Simulation summary

An O atom (bonded to 4 Ga; to 3 Ga without the defect; 3.12 Å from the defect) at an O vacancy (charge +2; the missing O was bonded to 3 Ga; nearest metals Ga at 1.8 Å, Ga at 2.4 Å, Ga at 2.6 Å, Ga at 2.9 Å and Ga at 3.3 Å) in amorphous gallium-zinc oxide (5:1 Ga:Zn) was studied in r²SCAN (remark: not checked against measurements; a learned potential made the glass; includes a lasting rearrangement of the glass; without the cell's charged background, about 0.2 eV higher per unit of positive charge; with the core hole its sign may differ), where its initial-state O 1s binding energy relative to the average for oxygen in the defect-free film equals 1.31 eV and its initial-state contribution to the O 1s binding energy shift, referenced to the same atom with no defect present equals 0.54 eV.
Within r²SCAN, an O atom (neighbours Ga at 1.85 Å (which has 4 O), Ga at 1.90 Å (5 O), In at 2.10 Å (6 O); 2.37 Å from the defect) at an O vacancy (charge +2; the missing O was bonded to 1 In and 2 Ga; nearest metals In at 2.3 Å, Ga at 2.5 Å, Ga at 2.9 Å, Ga at 3.1 Å and Ga at 3.3 Å) in amorphous indium-gallium oxide (1:5 In:Ga) (remark: not checked against measurements; a learned potential made the glass; includes a lasting rearrangement of the glass; without the cell's charged background, about 0.2 eV higher per unit of positive charge; with the core hole its sign may differ) is found to have an initial-state O 1s binding energy relative to the average for oxygen in the defect-free film of -0.10 eV and an initial-state contribution to the O 1s binding energy shift, referenced to the same atom with no defect present of -0.91 eV.
Within r²SCAN, an O atom (bonded to 3 Ga; 3.75 Å from the defect) at an O vacancy holding two H (charge +2; as one H on metal and a hydroxyl; the missing O was bonded to 2 Ga and 1 Zn; nearest metals Ga at 1.9 Å, Ga at 2.2 Å, Zn at 2.6 Å, Ga at 3.0 Å and Ga at 3.6 Å) in amorphous In-Ga-Zn-O (In:Ga:Zn = 1:4:1) (remark: not checked against measurements; a learned potential made the glass; without the cell's charged background, about 0.2 eV higher per unit of positive charge; with the core hole its sign may differ) is found to have an initial-state O 1s binding energy relative to the average for oxygen in the defect-free film of 0.64 eV and an initial-state contribution to the O 1s binding energy shift, referenced to the same atom with no defect present of 0.10 eV.
An O atom (bonded to 3 Ga; 3.00 Å from the defect) at interstitial H (charge -1; as a hydroxyl; nearest metals Ga at 2.4 Å, Ga at 2.4 Å, Ga at 2.9 Å, Ga at 3.3 Å and Ga at 3.4 Å) in Ga2O3 (amorphous) was studied in r²SCAN (remark: not checked against measurements; a learned potential made the glass; metals trap two of the electrons; includes a lasting rearrangement of the glass; without the cell's charged background, about 0.2 eV higher per unit of positive charge; with the core hole its sign may differ), where its initial-state O 1s binding energy relative to the average for oxygen in the defect-free film equals -0.33 eV and its initial-state contribution to the O 1s binding energy shift, referenced to the same atom with no defect present equals -0.46 eV.
An O atom (bonded to 4 In; 3.42 Å from the defect) at an O vacancy holding two H (charge +2; as one H on metal and a hydroxyl; the missing O was bonded to 2 In and 1 Zn; nearest metals Zn at 1.8 Å, In at 2.2 Å, In at 2.5 Å, In at 3.4 Å and In at 3.4 Å) in amorphous indium-zinc oxide (5:1 In:Zn) was studied in r²SCAN (remark: not checked against measurements; a learned potential made the glass; without the cell's charged background, about 0.2 eV higher per unit of positive charge; with the core hole its sign may differ), where its initial-state O 1s binding energy relative to the average for oxygen in the defect-free film equals 0.03 eV and its initial-state contribution to the O 1s binding energy shift, referenced to the same atom with no defect present equals 0.13 eV.
An O atom (bonded to 1 Ga and 2 Zn; to 1 Ga and 3 Zn without the defect; 2.89 Å from the defect) at an O vacancy (charge +2; the missing O was bonded to 1 Ga and 3 Zn; nearest metals Zn at 2.2 Å, Ga at 2.3 Å, Zn at 2.5 Å, Zn at 2.6 Å and Ga at 3.1 Å) in amorphous In-Ga-Zn-O (In:Ga:Zn = 1:3:6) was studied in r²SCAN (remark: not checked against measurements; a learned potential made the glass; includes a lasting rearrangement of the glass; without the cell's charged background, about 0.2 eV higher per unit of positive charge; with the core hole its sign may differ), where its initial-state O 1s binding energy relative to the average for oxygen in the defect-free film equals 0.19 eV and its initial-state contribution to the O 1s binding energy shift, referenced to the same atom with no defect present equals -0.16 eV.
Within r²SCAN, an O atom (neighbours Ga at 1.85 Å (which has 4 O), Ga at 2.00 Å (6 O), Zn at 2.04 Å (4 O), Zn at 2.18 Å (3 O); 2.87 Å from the defect) at an O vacancy (charge 0; the missing O was bonded to 1 Ga and 2 Zn; nearest metals Zn at 1.4 Å, Ga at 1.7 Å, Zn at 1.9 Å, Ga at 3.1 Å and Ga at 3.4 Å) in amorphous gallium-zinc oxide (1:1 Ga:Zn) (remark: not checked against measurements; a learned potential made the glass; with the core hole its sign may differ) is found to have an initial-state O 1s binding energy relative to the average for oxygen in the defect-free film of 0.30 eV and an initial-state contribution to the O 1s binding energy shift, referenced to the same atom with no defect present of -0.58 eV.
An O atom (bonded to 3 In and 1 Zn; 3.58 Å from the defect) at an O vacancy (charge 0; the missing O was bonded to 2 In and 2 Zn; nearest metals Zn at 1.6 Å, Zn at 1.8 Å, In at 1.8 Å, In at 2.5 Å and Zn at 3.7 Å) in amorphous In-Ga-Zn oxide (In:Ga:Zn = 3:1:1) was studied in r²SCAN (remark: not checked against measurements; a learned potential made the glass; with the core hole its sign may differ), where its initial-state O 1s binding energy relative to the average for oxygen in the defect-free film equals -0.07 eV and its initial-state contribution to the O 1s binding energy shift, referenced to the same atom with no defect present equals -0.03 eV.